We ran PBEsol at r2SCAN's lattice on a Bᵢ center in 4H-silicon carbide (4H polytype, charge +2, C3v symmetry, atom: the defect's B, with 3 C and 3 Si as neighbours) and found that its highest local vibrational mode (LVM) frequency with only this atom allowed to move is 682 cm^-1.

We ran DFT-r2SCAN on the Hᵢ-N(C) associate in diamond (carbon) (charge 0, C3v symmetry, atom: the defect's H, with 1 C and 1 N as neighbours) and found that its highest local vibrational mode (LVM) frequency with only this atom allowed to move is 3269 cm^-1, its single-atom vibrational frequency along the axis of intermediate stiffness with all other atoms frozen is 1345 cm^-1 and its ν̃_E (softest axis, all other atoms fixed) is 1341 cm^-1.